Computed values

formula, space group, case, theory, remark, energy of substitution [eV]
FeCoPd6, P4/mmm, "Ir substituting for Co, 1 in 4", DFT-PBEsol, doubtful, 0.30
CuSbSnS4, Imma, "Hg substituting for Sb, 1 in 4", DFT (LDA), doubtful: it includes the strain energy of another functional's geometry, 0.25
Pd2TlSe3, P-3m1, "Co substituting for Pd (6-fold site), 1 in 12", DFT (r2SCAN), -, 0.30
MgNbPd6, "P4/mmm, No. 123", "molybdenum atom occupying a niobium lattice site, substitution level 1/4", DFT-PBEsol, -, 1.60
Ca6TaO8, "I4/mmm, No. 139", "phosphorus atom occupying an oxygen lattice site (6-fold site), substitution level 1/16", DFT-PBEsol, -, 5.20
Hf2Ti2BiSb, "I4mm, No. 107", "cadmium atom occupying an antimony lattice site, substitution level 1/5", DFT-PBEsol, -, 1.90
PbCd3Se3Te, "Pmm2, No. 25", "arsenic atom occupying a tellurium lattice site, substitution level 1/4", PET-OMat-S (machine-learned potential), -, 1.15
InGa6As6Sb, "Cm, No. 8", "tin atom occupying a gallium lattice site (site 5 of 6), substitution level 1/18", DFT (r2SCAN), doubtful, 1.35